First-principles data

crystal & space group & case & functional & remark & result \\
\hline
LaIrIn2 & Cmcm & r2SCAN structure, axes a < c < b & r²SCAN & - & ρ₀λ product along a (constant mean free path approximation) 19.7 ×10⁻¹⁶ Ω m²; resistivity–mean free path product for transport along b, constant-λ approximation 20.9 ×10⁻¹⁶ Ω m²; ρ₀λ product along c (constant mean free path approximation) 16.1 ×10⁻¹⁶ Ω m²; resistivity scaling figure of merit ρλ (constant-λ approximation, from orientation-averaged σ) 18.7 ×10⁻¹⁶ Ω m² \\
the aqueous cleavage of the Ge-O bond of Ge(OH)2F-OGe(OH)3 (a cluster model of GeO2) by HF & - & 3 further explicit waters, etchant at 1 mol/L, associative path & ωB97M-V/C-PCM//B3LYP-D4 & this method missed its lab check & ΔG$_{IM4}$ relative to the sum of the isolated reactants (adduct, T = 25 °C) 19.4 kJ mol⁻¹; Gibbs free energy of the fifth intermediate (adduct) relative to the separated reactants at 25 °C 17.5 kJ mol⁻¹; free energy of the sixth transition state (Ge-O bond breaking) relative to the isolated reactants at 25 °C 18.5 kJ mol⁻¹; Gibbs free energy of the product complex relative to the separated reactants at 25 °C 7.5 kJ mol⁻¹ \\
Al-terminated Al$_3$Ti(110) surface with one Al atom at 4.0 Å depth replaced by O & - & O relaxes off the site & rev-vdW-DF2 & - & height of the oxygen atom over the uppermost atoms of the pristine surface -2.60 Å; O displacement from the ideal lattice site 1.93 Å; O–Ti nearest-neighbour distance 1.94 Å; O–Al nearest-neighbour distance 2.14 Å; Bader charge on O -1.56 e; largest atomic displacement in the host lattice 0.23 Å \\
LaRh3Si2 & P6/mmm & r2SCAN structure & r²SCAN + Boltzmann transport with a constant mean free path & this method missed its lab check; the bands' parts of the mean Hall coefficient nearly cancel, so unequal scattering could change even its sign; so anisotropic that a polycrystal's value can lie far from the mean & apparent charge-carrier density from the modulus of the mean Hall constant at 295 K 4.47 ×10²² cm⁻³; Hall mobility at 295 K divided by the mean free path in nm 0.787 cm²/(V s) \\
aluminum arsenide & - & nickel interstitial ($\mathrm{Ni_{i}}$) & G0W0@r²SCAN + r²SCAN relaxation energies & a lower state may be missing; less sure for a partly filled d or f shell; not converged with the cell's size; not checked against measurements & (+1/0) level relative to the valence band maximum 0.85 eV \\
H loss from adsorbed cyclopentadienyl to give cyclo[CCHCHCHCH]* and H* on Rh(211) & - & - & optB88-vdW//rev-vdW-DF2 & not checked against measurements & energy change of the surface reaction, each species adsorbed on its own 0.25 eV \\
gaseous MoH5⁻ & - & triplet, anion of: molybdenum pentahydride & PBE0-D3(BJ)//ωB97X-D3(BJ) & the singlet is spin-contaminated, so the true gap is probably about twice this & triplet-to-singlet electronic energy change 0.31 eV \\
surface reaction CCHCHCHCHC_ads → CHCHCHC_ads + CHC_ads on Mo$_3$Si(110), Si termination & - & - & optB88-vdW//rev-vdW-DF2 & not checked against measurements & energy change of the surface reaction, each species adsorbed on its own 0.16 eV \\
gas-phase reaction GaCl2(NEt2) → GaCl2(NHEt) + C2H4 & - & - & transition-state theory on ωB97M(2)//PBE0-D3(BJ) & not checked against measurements & log10 of the HPL rate constant k∞ in s⁻¹ at 200 °C -20.5; log10 of the HPL rate constant k∞ in s⁻¹ at 300 °C -14.5; log10 of the HPL rate constant k∞ in s⁻¹ at 400 °C -10.3 \\
surface fragment Al(Me-amd)(CH$_3$) on the Al/Sc-terminated (111) face of Al$_3$Sc & - & Me-amd: N,N'-dimethylacetamidinate & rev-vdW-DF2 & - & net adsorbate charge (Bader partitioning of the electron density) -0.05 e; work-function difference between the surface with and without the adsorbate, one adsorbate per 1.16 nm² -0.92 eV; highest adsorbate normal-mode frequency (harmonic approximation) 3038 1/cm \\
O interstitial defect in amorphous InGaZnO$_4$ & - & at a site where it rests at charge 0 as a peroxide ion, with O bonded to Ga at 1.86 Å, Ga at 2.25 Å, and O bonded to Zn at 1.92 Å & HSE & a learned potential made the glass; not checked against measurements, and a related check on crystals missed; one site in one model; includes a lasting rearrangement of the glass & (0/−2) level relative to the valence band maximum 1.21 eV \\
c-boron nitride & - & magnesium-for-boron substitution ($\mathrm{Mg_{B}}$), charge -1, atom: B with 4 N at 1.50 to 1.59 Å, 2.6 Å from the defect & HSE06 ΔSCF on r²SCAN geometries & such values missed their lab check, which had only other elements & E$_B$(B 1s) − E$_B$(B 1s, perfect crystal) -0.73 eV \\
a-In–Ga–Zn–O with cation ratio In:Ga:Zn = 1:1:2 & - & O atom (bonded to 2 In and 2 Zn at 2.03 to 2.12 Å), defect-free, quenched sample 6 & LAK on r²SCAN geometries & such values missed their lab check; a learned potential made the glass & ¹⁷O quadrupolar coupling constant C_Q -2.95 MHz \\
initially bare TiN(100), then modified (N replaced by 3 Cl: 1.4 per nm²) & - & recoil ejection of Cl from the surface, kick along the outward normal to the Cl atom, which has 1 Cl-Ti bond to the surface and is outermost, 0.71 nm² cell at 0 K, one trajectory after a recoil of 4.37 eV & r²SCAN molecular dynamics & the fragment may still share charge with the slab where its flight was stopped & restoring force F acting on the recoiling Cl atom at 10.64 fs 2.06 eV/Å; restoring force F acting on the recoiling Cl atom at 23.6 fs 1.79 eV/Å; restoring force F acting on the recoiling Cl atom at 39.05 fs 1.15 eV/Å; restoring force F acting on the recoiling Cl atom at 55.89 fs 0.62 eV/Å; restoring force F acting on the recoiling Cl atom at 72.73 fs 0.32 eV/Å \\
substitutional O at a top-layer Al site of the Al-terminated γ-TiAl(110) surface & - & indices of the four-atom cell, O relaxes off the site & BEEF-vdW on rescaled rev-vdW-DF2 geometries & the same calculation in rev-vdW-DF2 missed its lab check on pure metals & incorporation energy of O in place of Al (vs. gaseous H$_2$O less H$_2$ for O, crystalline Al for the removed atom) -0.40 eV; segregation energy ΔE$_{seg}$ referenced to a like site 5.5 Å beneath the surface (negative values favour this site) -1.08 eV \\
H* + WBr$_2$* → HBr* + WBr* on Si-terminated tetragonal WSi$_2$(112) & - & - & r²SCAN+rVV10//rev-vdW-DF2 & the same calculation in rev-vdW-DF2 missed its lab check; only an estimate, as no saddle converged & activation barrier with respect to the separately adsorbed reactants 1.87 eV \\
gas-phase reaction SiBr4 + H2O → SiBr3(OH) + HBr & - & - & transition-state theory on r²SCAN-D4//PBE0-D3(BJ) & not checked against measurements; the barrier from the reactants' complex may be much higher & log10 of the pseudo-first-order rate constant in s⁻¹ at 100 Pa of co-reactant and 200 °C -4.8; log10 of the pseudo-first-order rate constant in s⁻¹ at 100 Pa of co-reactant and 300 °C -3.5; log10 of the pseudo-first-order rate constant in s⁻¹ at 100 Pa of co-reactant and 400 °C -2.5 \\
magnesium and zirconium co-doped AlN, rocksalt phase, at 25% and 25% of the cation sites, respectively & - & stress-free, one quasi-random Al24Mg12Zr12N48 cell & r²SCAN+rVV10 & - & mean Bader charge on Al atoms 2.52 e; mean Bader charge on Zr atoms 2.35 e; mean Bader charge on Mg atoms 1.71 e; mean Bader charge on N atoms -2.27 e \\
pair of neutral V and Cu atoms in vacuum & - & lowest electronic state found, head-on collision, by centre-of-mass energy & scalar-relativistic r²SCAN & not checked against measurements & apsis of the collision at 1000 eV 0.518 Å; apsis of the collision at 3000 eV 0.3594 Å \\
fluorine-terminated m-ZrO$_2$($\bar{1}$11) with a F surface density of 18.0 nm⁻² & - & ligand transfer F* + Ga(NMe2)3 → NMe2* + GaF(NMe2)2, which hands NMe2 to a top Zr atom (originally bonded to 5 F and 3 O), 1.33 nm² cell & HSE06-D3(BJ)//r²SCAN+rVV10 & not checked against measurements; the starting site has a lower form; the surface is metastable, as it has a lower form & adsorption energy before reaction (negative if bound) -1.20 eV; net reaction energy including product desorption, relative to the separated reactants 0.21 eV; E(adsorbed products) − E(separated reactants) -1.40 eV; desorption energy (E$_{des}$) of the gas-phase product 1.61 eV; reaction energy ΔE = E(separated products) − E(separated reactants), lowest-energy surface structure found 0.12 eV \\
Si-Si bond scission (Si cluster model: Si(SiH$_3$)$_2$(OH)-SiH$_3$, etchant: HF + CH3COOH, solvent: water) & - & 3 further explicit waters, etchant at 1 mol/L, its parts already together, associative path & ωB97M-V/C-PCM//B3LYP-D4 & this method missed its lab check & Gibbs free energy barrier at 25 °C (largest rise from the reactants or any preceding minimum) 95.4 kJ mol⁻¹; log10 of the pseudo-first-order Eyring rate constant per bond in s⁻¹ at 25 °C and 1 mol/L preassociated etchant -3.9 \\
gas-phase dissociation SnH2Et2 → SnHEt2 + H & - & - & ωB97M-V//ωB97X-D3(BJ) & not checked against measurements & 0 K bond dissociation energy 3.22 eV \\
B1 Re3 & Cmcm, no. 63 & - & r²SCAN & not checked against measurements; the lattice has imaginary phonons at 295 K in one or more functionals & Fermi surface area (both spin channels included) 32.8 Å⁻²; average Fermi velocity 5.16 ×10⁵ m/s; Fermi-level DOS per atom 0.557 states/(eV atom) \\
otherwise passivated Si(001)-(2×1):Cl surface & - & reaction SiH3Cl(g) → SiH2Cl* + H* (dissociative adsorption) at the two atoms of one dimer (bare Si and bare Si), 2.36 nm² cell & HSE06-D3(BJ)//r²SCAN+rVV10 & its k-points omit Γ, so the gap may be too wide & calculated electronic gap of the thin slab model with its surface states prior to the reaction step 1.56 eV; energy of the slab's highest occupied state with respect to vacuum prior to reaction -6.31 eV; energy of the slab's lowest unoccupied state relative to the vacuum level before reaction -4.75 eV; calculated gap between the highest occupied and lowest unoccupied levels of the thin slab at the transition state (surface states included) 2.01 eV; calculated band gap of the thin slab with adsorbed products (surface states included) 2.29 eV \\
wurtzite AlN alloyed with B and Y at 8.33% and 8.33% of the cation sites, respectively & - & stress-free, one quasi-random Al40B4Y4N48 cell & GGA-PBEsol & the same calculation in r2SCAN+rVV10 missed its lab check & kt² 9.7 % \\
a-In–Ga–Zn–O with cation ratio In:Ga:Zn = 3:1:2 & - & O atom (bonded to 2 In and 2 Zn; 2.63 Å from the defect) at an O vacancy (charge 0; the missing O was bonded to 2 In, 1 Ga and 1 Zn; nearest metals Ga at 1.5 Å, In at 1.9 Å, Zn at 2.0 Å, In at 2.6 Å and Ga at 3.0 Å) & HSE06 on r²SCAN geometries & such values missed their lab check; a learned potential made the glass & ¹⁷O quadrupolar coupling constant C_Q 3.02 MHz \\
parallel-plate capacitor of wurtzite-type Al$_{0.67}$Sc$_{0.33}$N(0001) with both Mo(110) plates grounded & - & 8 cation planes thick, ordered alloy with zigzag chains of the rarer cation, bcc Mo strained to fit the film, abrupt single-domain model, with 2/3 N added for each outermost cation at its top interface, polarized toward the top interface, planes counted from the interface that the polarization points away from & r²SCAN+rVV10 & not checked against measurements & average Bader charge of the cations in cation plane 7 2.23 e; average Bader charge of the cations in cation plane 8 2.21 e \\
dissociation of adsorbed SiF$_3$ into adsorbed SiF$_2$ and F on Ir(111) & - & - & r²SCAN+rVV10//rev-vdW-DF2 & the same calculation in rev-vdW-DF2 missed its lab check & energy barrier for the surface reaction from the adsorbed initial state 1.61 eV \\
reaction Ga(CF$_3$)$_3$(g) → Ga(CF$_3$)$_2$(g) + CF$_3$(g) & - & - & r²SCAN-D4//ωB97X-D3(BJ) & not checked against measurements & 0 K bond dissociation energy 2.70 eV \\
MoO$_2$(acac)/Mo(110) & - & acac: acetylacetonate & rev-vdW-DF2 & - & shortest Mo(adsorbate)–Mo(surface) bond length 2.53 Å; minimum bond length from adsorbed-species hydrogen to surface molybdenum 2.09 Å; minimum bond length from adsorbed-species carbon to surface molybdenum 2.26 Å; minimum bond length from adsorbed-species oxygen to surface molybdenum 2.08 Å; r$_{max}$(C–C), adsorbate-internal bonds 1.51 Å; maximum Mo-O bond length within the adsorbate 2.12 Å \\
4H-SiC (P63mc) with Ga on 2.78% of the C sites (1.3×10²¹ cm⁻³) & - & periodic array of neutral dopants, site beside 4 Si (hexagonal), at the undoped r2SCAN lattice, site symmetry 3m, no spin-orbit coupling & HSE06 on r²SCAN geometries & not checked against measurements; another form is close in energy, and other methods may prefer it; one dopant per cell can't show mixed charge states & free-carrier-to-dopant ratio n$_{free}$/N$_{dop}$ (carriers in host bands) 0.00 \\
otherwise bare Ge(001)-(2×1) & - & reaction SiH2Cl* → SiH2* + Cl* (decomposition of an adsorbed fragment; the group's Cl moves to a surface Ge atom that is three or more bonds from its site, and its Si atom bonds to a surface Ge atom that is two bonds from its site) at the two atoms of one dimer (Ge-SiH2Cl and Ge-Cl), 2.56 nm² cell & transition-state theory on HSE06-D3(BJ)//r²SCAN+rVV10 & r2SCAN+rVV10 missed its lab check on barriers; a higher saddle may lie on the way; a state with two lone dangling bonds may have a lower, spin-polarized form; other bonds change too & base-10 logarithm of the barrier-crossing rate constant in s⁻¹ at 300 °C -0.9; base-10 logarithm of the barrier-crossing rate constant in s⁻¹ at 400 °C 1.1; base-10 logarithm of the barrier-crossing rate constant in s⁻¹ at 500 °C 2.5 \\